compound & system & theory & remark & ε_11^S (static, ⊥ c) & static dielectric constant parallel to c at constant strain, ε_∥^S \\
\hline
wurtzite AlN containing 33.3 at.% scandium relative to total cations & (0001)-oriented film at 0% biaxial strain, single Al32Sc16N48 special quasirandom structure & r2SCAN & not checked against measurements & 9.45 & 12.89 \\